Computed values

A nanosheet of CrSeI [P2_1/m] (1 monolayer) was studied in hybrid DFT (HSE06) (remark: doubtful: it includes the strain energy of another functional's geometry), where its ΔH_f equals -0.82 eV per atom.
Within hybrid DFT (HSE06), Ba2CuO2F2 [I4/mmm] is found to have a calculated VBM–CBM gap of 0.00 eV.